First-principles data

With r2SCAN, we obtain for Ba3CaSr4Cd8 (R3m) a mean atomic volume of 40.6 Å3/atom.

Calculations on the monoclinic HOSeY (0 1 0) surface (P2<sub>1</sub>/m) (11.8 Å slab) with r2SCAN+D3(BJ) yield a surface formation energy of 0.85 J m-2.

Calculations on the (10-10) surface of ZrV2 (P63/mmc) (13.4 Å film) with BEEF-vdW (remark: doubtful: it includes the strain energy of another functional's geometry) yield a surface formation energy of 2.07 J m-2.

Calculations on a (001) slab of lithium ytterbium oxide (~7 Å thick, outermost Yb replaced by Y) with r2SCAN (remark: 4f levels left out) yield an E<sub>vac</sub> − E<sub>CBM</sub> of 1.08 eV.

With PBEsol, we obtain for a neutral vacancy on the Zn sublattice (site 1 of 2) in monoclinic O<sub>4</sub>Rb<sub>2</sub>Zn<sub>3</sub> (C2/c) (36-atom supercell) (remark: doubtful: the moment doesn't fit the electron count, so bands are partly filled on this k-mesh) a net μ<sub>spin</sub> per cell of 1.673 μB and a largest local magnetic moment (spin contribution) of 0.168 μB.

With r2SCAN+D3(BJ), we obtain for a neutral vacancy on the P sublattice (site 5 of 7) in monoclinic B<sub>3</sub>Ga<sub>4</sub>P<sub>7</sub> (Cm) (relative to the pure elements, supercell of 42 atoms) a formation enthalpy of 3.10 eV.

With PBEsol, we obtain for BaPtAuBi2 (P21/m) a mean atomic volume of 26.7 Å3/atom.

Calculations on triclinic Ca<sub>2</sub>O<sub>10</sub>Pb<sub>3</sub>Ti (P-1) with MACE-MPA-0+D3(BJ) (machine-learned potential) yield a mean atomic volume of 13.9 Å3/atom.

With revTPSS, we obtain for cubic OSe<sub>3</sub>Zn<sub>2</sub> (Pn-3m) (remark: doubtful: it includes the strain energy of another functional's geometry) a formation energy referenced to the Fm-3m phases of ZnO<sub>2</sub> and ZnSe<sub>2</sub> of 108.6 meV per atom.

With r2SCAN, we obtain for the monoclinic Pb<sub>4</sub>S<sub>3</sub>Se<sub>2</sub>Sn (0 1 0) surface (Cm) (6.3 Å slab) a surface formation energy of 0.44 J m-2.

Calculations on the tetragonal Au<sub>2</sub>Ga<sub>2</sub>Y (1 0 0) surface (P4/nmm) (6.4 Å slab) with HISS yield a work function of 4.37 eV.

With PBEsol, we obtain for a neutral Ag vacancy (next to 4 Ag and 8 Au) in Au7Ag5 (C2/m) (36-atom cell, Au-rich) a formation enthalpy of 0.82 eV.

Calculations on a Ni atom occupying a Pt lattice site in tetragonal Al<sub>8</sub>Pt (I4/mmm) (1 out of 8) with HSE06 (remark: doubtful: it includes the strain energy of another functional's geometry) yield an energy of substitution of 1.37 eV.

With r2SCAN+SOC, we obtain for Sc4Ir2In (R-3m) a DOS near E<sub>F</sub> (about ±0.4 eV) of 0.520 states/eV per atom.

With PBEsol, we obtain for a neutral vacancy on the Ti sublattice in orthorhombic Co<sub>5</sub>RuTaTi (Pmm2) (relative to the pure elements, supercell of 32 atoms) (remark: doubtful: the cells may be in different spin or electronic states, so their differences needn't come from the stated change) a formation enthalpy of 4.52 eV.

With LDA, we obtain for a neutral vacancy on the Cd sublattice (site 2 of 4) in monoclinic Cd<sub>4</sub>SeTe<sub>4</sub>Zn (Cm) (relative to the pure elements, supercell of 30 atoms) (remark: doubtful: it includes the strain energy of another functional's geometry) a formation enthalpy of 2.73 eV.

Calculations on a Ni atom occupying an Ag lattice site in monoclinic AgRbSe<sub>2</sub>Zn (C2/m) (1 out of 6) with r2SCAN yield a lattice constant a of 6.009 Å, a lattice parameter b of 13.99 Å, a cell parameter along the c axis of 6.559 Å, an average distance from the dopant site to its 2 nearest neighbors of 2.287 Å and a relative variation of the volume per atom of -1.602 %.

With r2SCAN, we obtain for a S atom occupying an O lattice site (next to 1 Cr) in orthorhombic CrIn<sub>2</sub>O<sub>8</sub>Sb (Cmmm) (1 out of 16) a net μ<sub>spin</sub> per cell of 2 μB and a largest local magnetic moment (spin contribution) of 1.428 μB.

Calculations on the cubic LiNi<sub>2</sub>Si (1 1 0) surface (Fm-3m) (5.8 Å slab) with r2SCAN+rVV10 yield a surface formation energy of 1.67 J m-2.

With r2SCAN+D3(BJ)-ATM, we obtain for the (010) surface of Ta2NbAsP2 (Amm2) (19.9 Å film) a surface formation energy of 2.96 J m-2.

Calculations on neutral O at an interstitial site in orthorhombic BaCu<sub>3</sub>Ni<sub>2</sub> (Cmcm) (24-atom supercell) with HISS yield a DOS near E<sub>F</sub> (about ±0.4 eV) of 0.316 states/eV per atom.

With HSE06, we obtain for an Al atom occupying a Zn lattice site in orthorhombic Rh<sub>2</sub>Y<sub>2</sub>Zn (Immm) (x_Al = 16.7%) a DOS near E<sub>F</sub> (about ±0.4 eV) of 0.387 states/eV per atom.

Calculations on the tetragonal Au<sub>5</sub>CaLa<sub>4</sub> (1 1 0) surface (P4/mmm) (10.4 Å slab) with r2SCAN yield a DOS near E<sub>F</sub> (about ±0.2 eV) of 0.799 states/eV per atom.

Calculations on NaCl-type cadmium selenide with r2SCAN yield a lattice constant a of 5.686 Å.

Calculations on a neutral Ga-on-Mg antisite defect (next to 4 Ga and 8 Mg) in tetragonal GaMg<sub>6</sub>Sn (P4/mmm) (32-atom supercell) with r2SCAN yield an average outward displacement of the defect's nearest neighbors of -0.031 Å and a maximum host-atom displacement Δr<sub>max</sub> of 0.084 Å.

Calculations on the (10-10) surface of BaTlSb (P63mc) (12.6 Å film) with HSE06 yield an E<sub>vac</sub> − E<sub>CBM</sub> of 2.71 eV.

Calculations on the trigonal CrF<sub>6</sub>Tl<sub>2</sub> (10-11) surface (P-3m1) (10.4 Å slab) with PBEsol+DMFT yield a highest long-lived on-site d-electron moment in the paramagnetic (PM) phase of 2.872 μB and a largest instantaneous d-shell magnetic moment of 3.011 μB.

With r2SCAN, we obtain for a B atom occupying an Al lattice site (site 2 of 2) in trigonal Al<sub>3</sub>InN<sub>6</sub>Sc<sub>2</sub> (P-3m1) (1 out of 12) a lattice constant a of 3.054 Å, a cell parameter along the c axis of 14.96 Å, an average distance from the dopant site to its 6 nearest neighbors of 2.005 Å and a relative variation of the volume per atom of 0.531 %.

With r2SCAN, we obtain for a vanadium atom occupying a Hf lattice site (site 2 of 2) in trigonal Hf<sub>2</sub>N<sub>6</sub>Ti<sub>3</sub>Zr (P3m1) (1 out of 8) (remark: doubtful: the average over energy may be far from the value at the Fermi level itself, and can even change the other way) a DOS near E<sub>F</sub> (about ±0.4 eV) of 0.334 states/eV per atom.

Calculations on rhombohedral BaIrS<sub>6</sub>Sr<sub>3</sub> (R-3c) with r2SCAN (remark: doubtful: the average over energy may be far from the value at the Fermi level itself, and can even change the other way) yield a DOS near E<sub>F</sub> (about ±0.4 eV) of 0.566 states/eV per atom.

Calculations on the tetragonal Ge<sub>2</sub>Mn (1 0 0) surface (I4/mcm) (11.7 Å slab) with LDA yield a net magnetization of 0.76 Bohr magnetons per atom.

Calculations on the (110) surface of HfNH (F-43m) (10.4 Å film) with HSE06 yield an E<sub>vac</sub> − E<sub>CBM</sub> of 2.20 eV.